At the LDA level, Cd substituting for Cu in Cu2TlTe2 (space group I4/mmm) (1 in 10) (remark: doubtful: it includes the strain energy of another functional's geometry) shows a ΔE_sub of 0.06 eV.